With HSE, we obtain for an O vacancy with added F near the interface of SiO2 on the polar faces of 4H-SiC (model 3) (0.8 Å into the amorphous SiO2 from interface 1, the Si face, (0001), of 4H-SiC against SiO2) (remark: one site in one model; the passivant doesn't stay bonded at the defect) an integrated spin density in charge state -1 of 0.00 μB, a d(F–Si), shortest bond of the F atom, q = -1 of 1.639 Å and an atomic charge of F in the intrinsic atomic orbital basis, charge state -1 of -0.55 e.